Calculated properties

Au6Ag15Zn11Ni (Cm)
functional: r²SCAN
lattice constant a: 9.166 Å
lattice constant b: 12.13 Å
lattice constant c: 9.704 Å

BeHgS2 (R3m), neutral Hg vacancy, 28-atom cell, from the pure elements
functional: HSE
remark: doubtful: it includes the strain energy of another functional's geometry
defect formation energy: 2.3 eV

Ti₃Cu₄Si₂ (10-10) surface (P-62m, hexagonal), 15.7 Å thick
functional: vdW-DF3-opt2
calculated band gap: 0.0 eV

antiperovskite Cr3GaN (Pm-3m), O substituting for N, 1 in 8
functional: HSE
density of states within about 0.4 eV of the Fermi level: 0.581 states/eV per atom

InGa3Al2As6 (P1)
functional: HSE
calculated widest gap near the Fermi level: 1.633 eV
calculated gap between filled and empty levels: 1.633 eV

RuCuAl4 (I4/mmm)
functional: DFT-LDA
density of states within about 0.4 eV of the Fermi level: 0.474 states/eV per atom

TaFeB (10-10) surface (P-62m, hexagonal), 10.2 Å thick
functional: HSE
remark: doubtful
net moment: 0.7 μB/atom

ScNi₂Ge₃ (I4/mmm, tetragonal)
functional: HSE
density of states within about 0.4 eV of the Fermi level: 0.379 states/eV per atom

ZrVAt₆ (P-31m, trigonal), neutral Zr antisite on the At site, 24-site supercell
functional: r2SCAN+D3(BJ)
net spin moment of the cell: 8 μB
largest spin moment on one atom: 2.637 μB

La₃Al₂Sn₂ (Immm, orthorhombic)
functional: r²SCAN
volume: 29 Å³/atom

NdSbTe (P4/nmm, tetragonal)
functional: HSE
calculated band gap: 0.0 eV

NiRe2O8 (P-3m1), sheet, 1 layer
functional: vdW-DF2
hole mass (harmonic mean over directions): 2.496 m_e
largest spin moment on one atom: 1.620 μB

Sr2Ag2Ga (C2/c), (100) surface, 15.0 Å film
functional: HISS
remark: doubtful
density of states within about 0.2 eV of the Fermi level: 0.452 states/eV per atom

Fe₂Hf₃Si₄ (010) surface (C2/m, monoclinic), 7.8 Å thick
functional: HSEsol
work function: 4.4 eV

lanthanum diselenide (P2₁/c, monoclinic)
functional: r²SCAN
energy of formation: -2.0 eV/atom

MgYPt₂ (P4/mmm, tetragonal)
functional: TM
remark: doubtful: it includes the strain energy of another functional's geometry
energy of formation: -0.9 eV/atom